{"formula": "amorphous Ga-Zn mixed oxide with a molar Ga-to-Zn ratio of 2:1", "case": "O atom (bonded to 2 Ga and 1 Zn; 3.38 Å from the defect) at an O vacancy holding one H (charge +1; as H on metal; the missing O was bonded to 2 Ga and 1 Zn; nearest metals Ga at 1.7 Å, Zn at 1.8 Å, Ga at 3.0 Å, Zn at 3.3 Å and Ga at 3.5 Å)", "xc": "r2SCAN", "remark": "such values missed their lab check; a learned potential made the glass", "¹⁷O QCC (C_Q) [MHz]": 5.40, "EFG tensor asymmetry": 0.61}
{"formula": "amorphous In-Zn mixed oxide with a molar In-to-Zn ratio of 5:1", "case": "O atom (bonded to 4 In; 3.92 Å from the defect) at an O vacancy holding one H (charge -1; as H on metal; the missing O was bonded to 3 In; nearest metals In at 1.8 Å, In at 2.1 Å, In at 2.4 Å, In at 3.4 Å and In at 3.6 Å)", "xc": "r2SCAN", "remark": "such values missed their lab check; a learned potential made the glass; it may ionize in a larger cell; metals trap two of the electrons, and in HSE06 such forms are almost never as stable as charge +1", "¹⁷O QCC (C_Q) [MHz]": 2.18, "EFG tensor asymmetry": 0.68}
{"formula": "amorphous In-Ga-Zn-O (In:Ga:Zn = 4:1:1)", "case": "O atom (bonded to 4 In; 3.88 Å from the defect) at an O vacancy holding two H (charge 0; as two H on metals; the missing O was bonded to 3 In; nearest metals In at 2.1 Å, In at 2.2 Å, In at 2.2 Å, In at 3.0 Å and In at 3.4 Å)", "xc": "LAK on r2SCAN geometries", "remark": "such values missed their lab check; a learned potential made the glass", "¹⁷O QCC (C_Q) [MHz]": 2.20}
{"formula": "amorphous In-Ga mixed oxide with a molar In-to-Ga ratio of 2:1", "case": "O atom (bonded to 2 In and 1 Ga; 2.53 Å from the defect) at an O vacancy (charge 0; the missing O was bonded to 4 In; nearest metals In at 1.8 Å, In at 1.9 Å, In at 2.4 Å, In at 2.5 Å and Ga at 3.5 Å)", "xc": "LAK on r2SCAN geometries", "remark": "such values missed their lab check; a learned potential made the glass", "¹⁷O QCC (C_Q) [MHz]": 3.45}
{"formula": "amorphous Ga-Zn oxide (Ga:Zn = 5:1)", "case": "O atom (bonded to 3 Ga at 1.89 to 1.96 Å) (the higher in coupling of 2 such), defect-free, quenched sample 4", "xc": "r2SCAN with semicore states", "remark": "such values missed their lab check; a learned potential made the glass", "¹⁷O QCC (C_Q) [MHz]": 5.50}
{"formula": "amorphous In-Ga-Zn-O (In:Ga:Zn = 2:1:3)", "case": "O atom (bonded to 2 In and 1 Zn; to 1 In, 1 Ga and 1 Zn without the defect; 2.88 Å from the defect) at an O vacancy (charge +2; the missing O was bonded to 1 Ga and 2 Zn; nearest metals Zn at 2.0 Å, Ga at 2.4 Å, Zn at 2.7 Å, Zn at 2.8 Å and Ga at 3.3 Å)", "xc": "HSE06 on r2SCAN geometries", "remark": "such values missed their lab check; a learned potential made the glass; includes a lasting rearrangement of the glass", "¹⁷O QCC (C_Q) [MHz]": 5.64}
{"formula": "amorphous In-Ga-Zn-O (In:Ga:Zn = 1:2:1)", "case": "O atom (bonded to 2 In and 1 Zn; 2.95 Å from the defect) at an O vacancy holding two H (charge +2; as one H on metal and a hydroxyl; the missing O was bonded to 2 In, 1 Ga and 1 Zn; nearest metals Zn at 2.0 Å, In at 2.2 Å, In at 2.3 Å, Ga at 2.5 Å and In at 3.4 Å)", "xc": "LAK on r2SCAN geometries", "remark": "such values missed their lab check; a learned potential made the glass", "¹⁷O QCC (C_Q) [MHz]": 4.35}
{"formula": "amorphous In-Ga mixed oxide with a molar In-to-Ga ratio of 1:5", "case": "O atom (bonded to 3 Ga at 1.84 to 2.15 Å), melt-quench model no. 4, without defects", "xc": "r2SCAN with semicore states", "remark": "such values missed their lab check; a learned potential made the glass", "¹⁷O QCC (C_Q) [MHz]": 5.57}
{"formula": "amorphous In-Ga-Zn-O (In:Ga:Zn = 2:3:1)", "case": "O atom (bonded to 1 In and 2 Ga; 2.41 Å from the defect) at an O vacancy (charge +2; the missing O was bonded to 2 In and 2 Ga; nearest metals Ga at 2.1 Å, In at 2.3 Å, Ga at 2.4 Å, In at 2.7 Å and Ga at 3.3 Å)", "xc": "LAK on r2SCAN geometries", "remark": "such values missed their lab check; a learned potential made the glass", "¹⁷O QCC (C_Q) [MHz]": 4.77}
{"formula": "amorphous In-Ga-Zn-O (In:Ga:Zn = 1:1:2)", "case": "O atom (bonded to 2 In and 2 Zn; to 2 In and 1 Zn without the defect; 2.41 Å from the defect) at interstitial H (charge -1; as H on metal; nearest metals Ga at 1.7 Å, Zn at 2.2 Å, In at 2.2 Å, Zn at 2.8 Å and In at 3.1 Å)", "xc": "LAK on r2SCAN geometries", "remark": "such values missed their lab check; a learned potential made the glass; usually not the lowest form at this charge", "¹⁷O QCC (C_Q) [MHz]": 3.40}
{"formula": "amorphous In-Ga mixed oxide with a molar In-to-Ga ratio of 3:1", "case": "O atom (neighbours Ga at 1.85 Å (which has 4 O), In at 2.16 Å (5 O), In at 2.24 Å (3 O); 3.08 Å from the defect) at an O vacancy (charge 0; the missing O was bonded to 3 In; nearest metals In at 1.6 Å, In at 2.2 Å, In at 2.6 Å, In at 2.8 Å and Ga at 3.0 Å)", "xc": "r2SCAN", "remark": "such values missed their lab check; a learned potential made the glass", "¹⁷O QCC (C_Q) [MHz]": 3.22, "EFG tensor asymmetry": 0.43}
{"formula": "amorphous In-Ga oxide (In:Ga = 1:1)", "case": "O atom (neighbours Ga at 1.86 Å (which has 5 O), In at 2.07 Å (4 O), In at 2.16 Å (5 O); 2.78 Å from the defect) at an O vacancy (charge 0; the missing O was bonded to 3 In and 1 Ga; nearest metals Ga at 1.6 Å, In at 2.1 Å, In at 2.3 Å, In at 2.6 Å and In at 3.2 Å)", "xc": "LAK on r2SCAN geometries", "remark": "such values missed their lab check; a learned potential made the glass", "¹⁷O QCC (C_Q) [MHz]": 4.58, "EFG tensor asymmetry": 0.87}
{"formula": "In2O3 with an amorphous structure", "case": "O atom (bonded to 4 In; 3.24 Å from the defect) at an O vacancy holding one H (charge -1; as H on metal; the missing O was bonded to 4 In; nearest metals In at 1.9 Å, In at 2.2 Å, In at 2.4 Å, In at 2.4 Å and In at 3.4 Å)", "xc": "LAK on r2SCAN geometries", "remark": "such values missed their lab check; a learned potential made the glass; it may ionize in a larger cell; metals trap two of the electrons, and in HSE06 such forms are almost never as stable as charge +1; includes a lasting rearrangement of the glass", "¹⁷O QCC (C_Q) [MHz]": 1.69}
{"formula": "amorphous In-Ga oxide (In:Ga = 1:2)", "case": "O atom (neighbours Ga at 1.80 Å (which has 4 O), Ga at 1.86 Å (5 O), In at 2.33 Å (6 O); 2.6 Å from the defect) at an O vacancy (charge 0; the missing O was bonded to 3 Ga; nearest metals Ga at 1.6 Å, Ga at 2.0 Å, Ga at 2.1 Å, In at 3.3 Å and Ga at 3.4 Å)", "xc": "r2SCAN", "remark": "such values missed their lab check; a learned potential made the glass; includes a lasting rearrangement of the glass", "¹⁷O QCC (C_Q) [MHz]": -6.92, "EFG tensor asymmetry": 0.59}
{"formula": "amorphous In-Zn mixed oxide with a molar In-to-Zn ratio of 2:1", "case": "O atom (bonded to 1 In and 3 Zn; 2.95 Å from the defect) at interstitial H (charge +1; as a hydroxyl; nearest metals Zn at 2.4 Å, In at 2.6 Å, In at 2.7 Å, In at 2.7 Å and Zn at 3.0 Å)", "xc": "HSE06 on r2SCAN geometries", "remark": "such values missed their lab check; a learned potential made the glass; includes a lasting rearrangement of the glass", "¹⁷O QCC (C_Q) [MHz]": -2.25}
{"formula": "amorphous In-Ga-Zn-O (In:Ga:Zn = 1:1:4)", "case": "O atom (bonded to 1 Ga and 3 Zn; 3.20 Å from the defect) at an O vacancy (charge +2; the missing O was bonded to 1 In, 1 Ga and 2 Zn; nearest metals Zn at 2.1 Å, Zn at 2.3 Å, Ga at 2.3 Å, In at 2.6 Å and Ga at 2.9 Å)", "xc": "HSE06 on r2SCAN geometries", "remark": "such values missed their lab check; a learned potential made the glass", "¹⁷O QCC (C_Q) [MHz]": -2.89}
{"formula": "amorphous In-Zn mixed oxide with a molar In-to-Zn ratio of 1:3", "case": "O atom (bonded to 4 Zn; 3.17 Å from the defect) at interstitial H (charge -1; as H on metal; nearest metals Zn at 1.7 Å, Zn at 1.8 Å, Zn at 2.4 Å, Zn at 3.0 Å and Zn at 3.3 Å)", "xc": "r2SCAN", "remark": "such values missed their lab check; a learned potential made the glass; it may ionize in a larger cell; usually not the lowest form at this charge; the sign means little, as η is near 1", "¹⁷O QCC (C_Q) [MHz]": -2.18, "EFG tensor asymmetry": 0.91}
{"formula": "amorphous Ga-Zn mixed oxide with a molar Ga-to-Zn ratio of 1:2", "case": "O atom (bonded to 2 Ga and 2 Zn; 3.82 Å from the defect) at an O vacancy holding one H (charge -1; as H on metal; the missing O was bonded to 4 Zn; nearest metals Zn at 1.7 Å, Zn at 2.0 Å, Zn at 2.3 Å, Zn at 2.7 Å and Zn at 3.3 Å)", "xc": "LAK on r2SCAN geometries", "remark": "such values missed their lab check; a learned potential made the glass; it may ionize in a larger cell; metals trap two of the electrons, and in HSE06 such forms are almost never as stable as charge +1; includes a lasting rearrangement of the glass", "¹⁷O QCC (C_Q) [MHz]": 2.81}
{"formula": "a-InGaZnO4 (low density, 5.24 g/cc)", "case": "O atom (bonded to 2 Ga and 2 Zn; 3.84 Å from the defect) at an O vacancy with one H 2.6 Å away (charge -1; as H on metal; the missing O was bonded to 2 In and 2 Zn; the metals nearest to the vacant site are In at 1.6 Å, In at 2.0 Å, Zn at 2.2 Å, Zn at 2.3 Å and Ga at 3.4 Å)", "xc": "LAK on r2SCAN geometries", "remark": "such values missed their lab check; a learned potential made the glass; metals trap two of the electrons, and in HSE06 such forms are almost never as stable as charge +1", "¹⁷O QCC (C_Q) [MHz]": 3.53}
{"formula": "amorphous In-Ga-Zn-O (In:Ga:Zn = 3:2:1)", "case": "O atom (bonded to 2 In and 1 Zn; 2.42 Å from the defect) at an O vacancy holding one H (charge +1; as H on metal; the missing O was bonded to 1 Ga and 3 Zn; nearest metals Ga at 1.8 Å, Zn at 2.1 Å, Zn at 2.4 Å, Zn at 2.5 Å and In at 3.2 Å)", "xc": "LAK on r2SCAN geometries", "remark": "such values missed their lab check; a learned potential made the glass", "¹⁷O QCC (C_Q) [MHz]": 4.31}
{"formula": "amorphous In-Ga-Zn-O (In:Ga:Zn = 2:1:2)", "case": "O atom (bonded to 3 In and 1 Zn at 2.06 to 2.18 Å), melt-quench model no. 5, without defects", "xc": "r2SCAN with semicore states", "remark": "such values missed their lab check; a learned potential made the glass", "¹⁷O QCC (C_Q) [MHz]": -2.04}
{"formula": "amorphous In-Ga-Zn-O (In:Ga:Zn = 5:1:3)", "case": "O atom (bonded to 3 In and 1 Zn; 3.13 Å from the defect) at interstitial H (charge -1; as a hydroxyl; nearest metals In at 2.5 Å, In at 2.5 Å, Zn at 2.5 Å, In at 2.6 Å and In at 2.7 Å)", "xc": "LAK on r2SCAN geometries", "remark": "such values missed their lab check; a learned potential made the glass; it may ionize in a larger cell; metals trap two of the electrons, and in HSE06 such forms are almost never as stable as charge +1; includes a lasting rearrangement of the glass", "¹⁷O QCC (C_Q) [MHz]": 1.84}
{"formula": "amorphous In-Zn oxide (In:Zn = 1:5)", "case": "O atom (bonded to 4 Zn; 3.88 Å from the defect) at interstitial H (charge -1; as a hydroxyl; nearest metals Zn at 2.4 Å, Zn at 2.6 Å, Zn at 2.7 Å, Zn at 2.9 Å and Zn at 3.0 Å)", "xc": "HSE06 on r2SCAN geometries", "remark": "such values missed their lab check; a learned potential made the glass; it may ionize in a larger cell; metals trap two of the electrons, and in HSE06 such forms are almost never as stable as charge +1", "¹⁷O QCC (C_Q) [MHz]": -2.00}
{"formula": "amorphous In-Zn mixed oxide with a molar In-to-Zn ratio of 1:1", "case": "O atom (bonded to 3 In and 1 Zn; to 2 In and 2 Zn without the defect; 3.58 Å from the defect) at an O vacancy with one H 4.2 Å away (charge +1; as H on metal; the missing O was bonded to 3 In and 1 Zn; the metals nearest to the vacant site are In at 2.0 Å, In at 2.3 Å, In at 2.5 Å, Zn at 2.6 Å and Zn at 2.6 Å)", "xc": "HSE06 on r2SCAN geometries", "remark": "such values missed their lab check; a learned potential made the glass", "¹⁷O QCC (C_Q) [MHz]": -1.29}